DFT results

[WC] KPbP (space group Imma) (remark: doubtful: it includes the strain energy of another functional's geometry): enthalpy of mixing ΔH_mix from the Fd3̄m end members KPb₂ and KP₂ = -24.88 meV atom⁻¹
[WC] PbK₂P₃ (space group R3̄m, rhombohedral) (remark: doubtful: it includes the strain energy of another functional's geometry): enthalpy of mixing ΔH_mix from the Fd3̄m end members KPb₂ and KP₂ = -2.627 meV atom⁻¹